Simulation summary

Q³ α-cristobalite SiO2(101) surface (4.9 SiOH nm⁻²), band of the O-H stretch of OH bonded to Si (one mode per cell) at the reacting site after the step O-H* + SiMe3(NMe2) → O-SiMe3* + HNMe2, slab model with a cell area of 1.6 nm² by HSE06-D3(BJ) (remark: such values missed their lab check in r2SCAN+rVV10; the product may have lower forms) => harm. freq. 3887 1/cm
Mo(N(CH3)2)4 adsorbed on Mo(321) precovered with 10.8 H per nm², 1.67 nm² cell by rev-vdW-DF2 (remark: this method missed its lab check on clean surfaces) => chemisorption or physisorption energy (negative if bound) -2.92 eV
hydrogen-terminated Ge(001)-2×1 surface, neutral N atom on Ge's site, 1.28 nm² simulation cell by rev-vdW-DF2//r2SCAN+rVV10 (remark: r2SCAN+rVV10 missed its lab check; may include the trapping of the dopant's carrier) => ΔE_seg (L9 → L1, surface layer), <0 favourable -1.39 eV, E(layer 3, under a dimer row) − E(layer 9) -0.51 eV, energy of the atom in the fourth layer under a dimer row relative to the ninth layer -0.27 eV, segregation energy from the ninth to the sixth atomic layer, negative if favourable -0.03 eV, segregation energy from the 9th atomic layer to the surface layer, with the displaced H of that site given off as ½ H2, negative if favorable -1.00 eV
gas-phase oxidative addition TaHCp2 + H2O → TaH2Cp2(OH) by PW6B95-D3(BJ)//ωB97X-D3(BJ) (remark: the same calculation in ωB97M-V missed its lab check on activation energies; strong spin-orbit coupling is left out) => enthalpy of the singlet transition state relative to the separated reactants at 298 K -1.3 kJ mol⁻¹
abstraction Ta(CH3)3Cl2(g) + CF3(g) → Ta(CH2)(CH3)2Cl2(g) + CHF3(g) by transition-state theory with Eckart tunneling on PBE0-D3(BJ)//ωB97X-D3(BJ) (remark: not checked against measurements) => log10 k_HPL at 100 °C (k in cm³/molecule/s) -16.1, log10 k_HPL at 200 °C (k in cm³/molecule/s) -15.7, log10 k_HPL at 300 °C (k in cm³/molecule/s) -15.4, log10 k_HPL at 400 °C (k in cm³/molecule/s) -15.2
amorphous InGaZnO_x (In/Ga/Zn molar ratio 1/1/2), O atom (bonded to 1 In, 1 Ga and 1 Zn; 3.42 Å from the defect) at an O vacancy holding one H (charge +1; as H on metal; the missing O was bonded to 1 Ga and 2 Zn; nearest metals Ga at 1.9 Å, Zn at 1.9 Å, Zn at 2.5 Å, Ga at 3.3 Å and Zn at 3.4 Å) by LAK on r2SCAN geometries (remark: such values missed their lab check; a learned potential made the glass; the sign means little, as η is near 1) => ¹⁷O NMR quadrupolar coupling parameter C_Q 4.50 MHz
AlI3 on Al-terminated Al3Ti(110) with 3.6 preadsorbed N(CH3)2 per nm², periodic surface cell of 1.4 square nanometres by rev-vdW-DF2 (remark: this method missed its lab check on clean surfaces; the layer rearranges into a higher form than its reference, and a lower one may exist) => chemisorption or physisorption energy (negative if bound) -1.46 eV
(-111) face of monoclinic-phase HfO2 hydroxylated to 2.3 terminal and 2.3 bridging OH nm⁻² with 2.3 coadsorbed H2O nm⁻², surface O atom (bonded to H and Hf, and to Ti of the adsorbate; donating an H bond to O; 0.1 Å below the adsorbate-free surface's top heavy atom) beside the adsorbed product of the step O-H* + Ti(OiPr)4 → O-Ti(OiPr)3* + iPrOH, 0.76 nm⁻² coverage by r2SCAN on r2SCAN+rVV10 geometries (remark: the product may have lower forms) => Bader charge on O in the ground state -1.31 e, Q_Bader of O (final state, incl. core-hole charge) -0.83 e